Compound & System & Theory & Remark & Chemical shift of the O K absorption edge onset vs. the same atom with the defect absent [eV] & O K-edge absorption centroid shift relative to the same atom without the defect [eV] \\
\hline
amorphous mixed oxide of indium, gallium and zinc in the atomic proportions 2:1:2 & O atom (neighbours Ga at 1.85 Å (which has 4 O), Ga at 1.93 Å (5 O), In at 2.23 Å (5 O); 2.57 Å from the defect) at an O vacancy (charge 0; the missing O was bonded to 1 In, 1 Ga and 1 Zn; nearest metals Zn at 1.7 Å, In at 1.8 Å, Ga at 2.4 Å, Zn at 2.9 Å and In at 3.2 Å) & r2SCAN with a full core hole & such values missed their lab check; a learned potential made the glass & -0.25 & -0.17 \\
amorphous mixed oxide of indium, gallium and zinc in the atomic proportions 1:1:4 & O atom (of a hydroxyl; neighbours Zn at 1.99 Å (which has 4 O), Zn at 2.04 Å (5 O), Zn at 2.14 Å (5 O); H at 0.984 Å; 0.98 Å from the defect) at interstitial H (charge +1; as a hydroxyl; nearest metals Zn at 2.3 Å, Zn at 2.4 Å, Zn at 2.4 Å, Zn at 2.6 Å and Zn at 2.7 Å) & r2SCAN with half a core hole & such values missed their lab check; a learned potential made the glass; includes a lasting rearrangement of the glass & 2.13 & 0.92 \\
InGaZnO4 in the amorphous phase & O atom (of a hydroxyl; neighbours Ga at 1.93 Å (which has 4 O), Ga at 1.95 Å (5 O); H at 0.978 Å; 0.98 Å from the defect) at interstitial H (charge +1; as a hydroxyl; nearest metals Ga at 2.4 Å, Ga at 2.5 Å, Zn at 2.7 Å, Ga at 3.0 Å and Ga at 3.1 Å) & r2SCAN with half a core hole & such values missed their lab check; a learned potential made the glass & 2.40 & 1.20 \\
amorphous mixed oxide of indium, gallium and zinc in the atomic proportions 3:1:1 & O atom (neighbours In at 2.12 Å (which has 6 O), In at 2.14 Å (6 O), In at 2.18 Å (5 O), In at 2.28 Å (4 O); 3.66 Å from the defect) at an O vacancy (charge 0; the missing O was bonded to 3 In; nearest metals In at 1.7 Å, In at 2.0 Å, In at 2.6 Å, Zn at 3.3 Å and In at 3.6 Å) & r2SCAN with a full core hole & such values missed their lab check; a learned potential made the glass & -0.08 & 0.01 \\
amorphous mixed oxide of indium, gallium and zinc in the atomic proportions 1:2:1 & O atom (neighbours Ga at 1.82 Å (which has 4 O), In at 2.06 Å (4 O), In at 2.24 Å (5 O); 3.21 Å from the defect) at an O vacancy (charge +2; the missing O was bonded to 2 Ga and 1 Zn; nearest metals Zn at 2.1 Å, Ga at 2.7 Å, Ga at 2.9 Å, Ga at 3.3 Å and Ga at 3.3 Å) & r2SCAN with a full core hole & such values missed their lab check; a learned potential made the glass; includes a lasting rearrangement of the glass & -0.46 & 0.45 \\
amorphous In-Ga-Zn oxide (In:Ga:Zn = 2:2:1) & O atom (of a hydroxyl; neighbours Ga at 1.92 Å (which has 5 O), Zn at 2.00 Å (4 O); H at 0.995 Å; 1.0 Å from the defect) at interstitial H (charge +1; as a hydroxyl; nearest metals Ga at 2.3 Å, Zn at 2.5 Å, Zn at 2.9 Å, In at 3.0 Å and In at 3.1 Å) & LAK with a full core hole on r2SCAN geometries & such values missed their lab check; a learned potential made the glass & 2.04 & 0.90 \\
amorphous mixed oxide of indium, gallium and zinc in the atomic proportions 1:3:6 & O atom (neighbours Ga at 1.84 Å (which has 4 O), Zn at 2.04 Å (4 O), Zn at 2.06 Å (4 O), In at 2.20 Å (6 O); 3.68 Å from the defect) at an O vacancy (charge +2; the missing O was bonded to 2 In, 1 Ga and 1 Zn; nearest metals In at 2.0 Å, Zn at 2.2 Å, Ga at 2.3 Å, In at 2.7 Å and Zn at 3.3 Å) & r2SCAN with a full core hole & such values missed their lab check; a learned potential made the glass; includes a lasting rearrangement of the glass & 0.08 & 0.21 \\
amorphous mixed oxide of indium, gallium and zinc in the atomic proportions 1:3:2 & O atom (neighbours Ga at 1.96 Å (which has 5 O), Zn at 1.97 Å (4 O), Zn at 1.98 Å (5 O), Zn at 2.06 Å (4 O); 3.55 Å from the defect) at an O vacancy (charge 0; the missing O was bonded to 1 In, 1 Ga and 2 Zn; nearest metals Ga at 1.4 Å, Zn at 1.4 Å, In at 2.5 Å, Zn at 2.7 Å and Zn at 3.4 Å) & r2SCAN with half a core hole & such values missed their lab check; a learned potential made the glass & -0.06 & 0.09 \\
amorphous mixed oxide of indium, gallium and zinc in the atomic proportions 10:1:1 & O atom (neighbours In at 2.11 Å (which has 5 O), In at 2.23 Å (6 O), In at 2.25 Å (5 O), In at 2.42 Å (5 O); 2.62 Å from the defect) at an O vacancy (charge 0; the missing O was bonded to 3 In; nearest metals In at 1.8 Å, In at 1.8 Å, In at 3.0 Å, In at 3.2 Å and In at 3.5 Å) & LAK with a full core hole on r2SCAN geometries & such values missed their lab check; a learned potential made the glass & -0.48 & -0.38 \\
amorphous In-Ga oxide (In:Ga = 1:1) & O atom (of a hydroxyl; neighbours In at 2.18 Å (which has 6 O), In at 2.22 Å (6 O), In at 2.38 Å (7 O); H at 0.980 Å; 0.98 Å from the defect) at interstitial H (charge +1; as a hydroxyl; nearest metals In at 2.6 Å, In at 2.7 Å, In at 2.7 Å, In at 3.0 Å and Ga at 3.0 Å) & LAK with a full core hole on r2SCAN geometries & such values missed their lab check; a learned potential made the glass; includes a lasting rearrangement of the glass & 2.17 & 1.22 \\
amorphous In-Zn oxide (In:Zn = 1:1) & O atom (of a hydroxyl; neighbours Zn at 2.02 Å (which has 4 O), In at 2.21 Å (6 O), Zn at 2.27 Å (5 O); H at 0.990 Å; 0.99 Å from the defect) at interstitial H (charge +1; as a hydroxyl; nearest metals Zn at 2.4 Å, In at 2.5 Å, Zn at 2.6 Å, In at 2.6 Å and In at 2.7 Å) & r2SCAN with half a core hole & such values missed their lab check; a learned potential made the glass & 1.61 & 1.39 \\
amorphous mixed oxide of indium, gallium and zinc in the atomic proportions 3:1:2 & O atom (neighbours Ga at 1.81 Å (which has 4 O), Zn at 1.90 Å (5 O), In at 2.23 Å (6 O); 3.4 Å from the defect) at an O vacancy (charge 0; the missing O was bonded to 2 In and 1 Ga; nearest metals In at 1.7 Å, In at 2.3 Å, Ga at 2.4 Å, Ga at 3.1 Å and Zn at 3.5 Å) & r2SCAN with a full core hole & such values missed their lab check; a learned potential made the glass; it may ionize in a larger cell & -0.22 & 0.21 \\
amorphous mixed oxide of indium, gallium and zinc in the atomic proportions 4:1:1 & O atom (of a hydroxyl; neighbours In at 2.12 Å (which has 6 O), In at 2.20 Å (6 O), In at 2.38 Å (6 O); H at 0.984 Å; 0.98 Å from the defect) at interstitial H (charge +1; as a hydroxyl; nearest metals In at 2.7 Å, In at 2.7 Å, In at 2.8 Å, In at 3.0 Å and In at 3.1 Å) & r2SCAN with a full core hole & such values missed their lab check; a learned potential made the glass; the structure isn't a minimum in HSE06; includes a lasting rearrangement of the glass & 1.90 & 1.27 \\
amorphous In-Zn-O with In:Zn = 1:3 & O atom (neighbours In at 2.08 Å (which has 5 O), Zn at 2.12 Å (5 O), Zn at 2.15 Å (4 O), In at 2.21 Å (5 O); 2.87 Å from the defect) at an O vacancy (charge +2; the missing O was bonded to 2 In and 2 Zn; nearest metals In at 1.6 Å, Zn at 2.8 Å, In at 2.8 Å, Zn at 3.2 Å and Zn at 3.2 Å) & r2SCAN with a full core hole & such values missed their lab check; a learned potential made the glass; includes a lasting rearrangement of the glass & -0.57 & -0.08 \\
amorphous mixed oxide of indium, gallium and zinc in the atomic proportions 4:2:3 & O atom (neighbours Ga at 1.82 Å (which has 4 O), Zn at 2.04 Å (3 O), In at 2.10 Å (5 O); 2.38 Å from the defect) at an O vacancy (charge +2; the missing O was bonded to 2 In, 1 Ga and 1 Zn; nearest metals Zn at 1.8 Å, Ga at 2.5 Å, In at 2.6 Å, In at 2.7 Å and Zn at 3.5 Å) & LAK with a full core hole on r2SCAN geometries & such values missed their lab check; a learned potential made the glass; the structure isn't a minimum in HSE06 & 0.74 & 0.06 \\
amorphous mixed oxide of indium, gallium and zinc in the atomic proportions 5:1:3 & O atom (neighbours Ga at 1.87 Å (which has 4 O), Zn at 1.88 Å (3 O), Zn at 1.91 Å (4 O); 2.86 Å from the defect) at an O vacancy (charge +2; the missing O was bonded to 2 In and 2 Zn; nearest metals In at 2.4 Å, Zn at 2.5 Å, Zn at 2.5 Å, In at 2.7 Å and Zn at 3.0 Å) & LAK with a full core hole on r2SCAN geometries & such values missed their lab check; a learned potential made the glass & -0.23 & -0.01 \\